Calculations on the band of the wag of GeH2 bonded to Ge and Si (mixed with the bend of SiH bonded to three Si; one mode per cell) at the reacting site after the step Ge2H6(g) → Ge2H5* + H* (at two bonded surface atoms (bare Si and bare Si)) on otherwise H-covered Si(110) (1.3 nm² cell) with r2SCAN+rVV10 (remark: not checked against measurements; the product may have lower forms) yield an integrated IR absorption intensity per cell, polarised along the surface normal of 40 km/mol.

Calculations on the band of the antisymmetric C-H stretch of CH3 bonded to C (2 modes per cell) at the reacting site before the step O-Ru(EtCp)* + N2H4 → O-Ru(NHNH2)* + EtCpH (earlier: Ru(EtCp)(dmpd) binds at O-H and loses dmpd as Hdmpd; dmpd = 2,4-dimethylpentadienyl) on hydroxylated α-cristobalite SiO2(101) (single silanols, 4.9 OH/nm²) (lateral cell size 1.6 nm²) with DFT (PBEsol) (remark: not checked against measurements; another conformer than in r2SCAN+rVV10; rough, from few k-points) yield a total in-plane IR intensity per cell (both components added) of 17 km/mol.

With r2SCAN+rVV10, we obtain for the band of the scissor of CH2 bonded to C and N (mixed with the antisymmetric deformation of CH3 bonded to N; one mode per cell) at the reacting site after the step Ge-H* + Hf(NEtMe)4 → Ge-NEtMe* + HfH(NEtMe)3 on Ge(100)-(2×1) with the dangling bond of each dimer atom saturated by H (lateral cell size 1.3 nm²) (remark: not checked against measurements; the product may have lower forms) an integrated IR absorption intensity per cell, polarised along the surface normal of 0.1 km/mol.

With DFT (PBEsol), we obtain for the band of the scissor of NH2 bonded to Hf and Si (mixed with the scissor of NH2 bonded to Si; one mode per cell) at the reacting site after the step N-H* + HfCl4 → N-HfCl3* + HCl on β-Si3N4(10-10) surface terminated with 4.5 NH2 and 4.5 NH per nm² (lateral cell size 1.3 nm²) (remark: not checked against measurements; the product may have lower forms; rough, from few k-points) a total in-plane IR intensity per cell (both components added) of 7.8 km/mol.

Calculations on the band of the bend of OH bonded to three La (the 3rd highest in wavenumber of 4 such; 3 modes per cell) at the reacting site after the step O-H* + O-HfCl3* → (O)2HfCl2* + HCl (earlier: HfCl4 binds at O-H and loses Cl as HCl) on hydroxylated hexagonal La2O3(0001) surface with 10.0 OH/nm² (lateral cell size 1.2 nm²) with rev-vdW-DF2 (remark: not checked against measurements; one of several forms of this termination; the product may have lower forms; less sure, as it couples to atoms that were held) yield an integrated IR absorption intensity per cell, polarised along the surface normal of 1.0 km/mol.

Calculations on the band of the C-H stretch of CH3 bonded to Al and Hf (the lower in wavenumber of 2 such; one mode per cell) at the reacting site after the step O-H* + AlMe3 → O-AlMe2* + CH4 on hydroxylated m-HfO2(-111) with 2.3 terminal and 2.3 bridging OH groups per nm² (lateral cell size 1.3 nm²) with r2SCAN+rVV10 (remark: not checked against measurements; the product may have lower forms) yield an integrated IR absorption intensity per cell, polarised along the surface normal of 9.2 km/mol.

With r2SCAN+rVV10, we obtain for the band of the symmetric N-H stretch of NH2 bonded to Mo and N (one mode per cell) at the reacting site after the step N2H4 → NHNH2* + H* (N2H4 dissociates at a bond to H) on adsorbate-free Mo(110) (lateral cell size 1.1 nm²) (remark: not checked against measurements; the product may have lower forms) an integrated IR absorption intensity per cell, polarised along the surface normal of 0.9 km/mol.

Calculations on the band of the O-H stretch of weakly hydrogen-bonded OH bonded to two Al (the higher in wavenumber of 2 such; one mode per cell) at the reacting site before the step O-SiMe3* + AlMe3 → O-AlMe2* + SiMe4 (earlier: SiMe3(NMe2) binds at O-H and loses NMe2 as HNMe2) on α-Al2O3(0001) (hydroxylated, bridging OH: 15.3 nm⁻²) (lateral cell size 1.4 nm²) with DFT (PBEsol) (remark: not checked against measurements) yield an integrated IR absorption intensity per cell, polarised along the surface normal of 61 km/mol.

Calculations on the band of the twist of CH2 bonded to C and O (3 modes per cell) at the reacting site after the step O-H* + Si(OEt)4 → O-Si(OEt)3* + EtOH on amorphous InGaZnO4 with 6.9 OH/nm² (lateral cell size 1.2 nm²) with r2SCAN+rVV10 (remark: not checked against measurements; one small patch, and a learned potential made the glass; the product may have lower forms) yield an integrated IR absorption intensity per cell, polarised along the surface normal of 0.5 km/mol.